First-principles data

MnFeC₂O₆ (space group R3̄)
functional: LDA+U
remark: not the ground state
maximum site-projected spin moment: 4.639 μ_B

TaW (space group Cmmm), (100) surface, 4.9 Å film
functional: GGA-PBEsol
electronic DOS in a window of about ±0.2 eV centered on the Fermi energy: 1.332 states/eV per atom

(010)-oriented TaNbO₅ surface (space group P2₁/m), 7.7 Å film
functional: GGA-PBEsol
average distance from each atom to its closest neighbor: 1.868 Å
film thickness t from the outermost nuclear positions: 6.294 Å
min. internuclear distance: 1.829 Å

HfGe3O8 (space group C2/m)
functional: SCAN
computed Eg: 2.81 eV

diantimony trisulfide (space group C2/m)
functional: PBE+D3(BJ)
a: 14.04 Å
unit cell dimension b: 3.799 Å
c: 9.008 Å
density: 4.718 g cm⁻³
average distance from each atom to its closest neighbor: 2.513 Å
lattice angle β of the conventional cell: 95.64 deg
measured: Sb2S3 (Pnma): density = 4.6 g/cm³ (293 K)

AuCuSn₂ (space group Imm2)
functional: GGA-PBE
ΔHf: -0.10 eV/atom

La2CdSi (space group Amm2), (010) surface, 6.8 Å film
functional: GGA-PBE
average distance from each atom to its closest neighbor: 2.914 Å
film thickness t from the outermost nuclear positions: 4.823 Å
min. internuclear distance: 2.737 Å

ordered W₀.₅Mo₀.₅O₃ (space group P2₁/m), N substituting for O (site 2 of 6), 8.33% N
functional: DFT-LDA
computed maximum gap around the Fermi energy: 0.300 eV
computed E_LUMO − E_HOMO: 0.000 eV